We ran DFT-PBE on the (11-20) surface of CuPt-ordered GaAlAs2 (slab thickness = 10.2 Å) and found that its conduction band minimum below the vacuum level is 4.29 eV.
We ran PBEsol+D3(BJ) on the (10-10) surface of wurtzite ZnS (space group P63mc) (6.7 Å film) and found that its conduction band minimum below the vacuum level is 3.75 eV. As measured, ZnS (phase not stated) has an electron affinity of 3.8 eV.